DFT results

HSE06 predicts that AgPdCrO$_4$ (space group Imma) has a calculated band-gap energy of 1.57 eV.

r²SCAN predicts that LaAgO$_3$ (space group Pbcm) has an Ag–O nearest-neighbor distance of 1.98 Å and a La–O nearest-neighbor distance of 2.43 Å.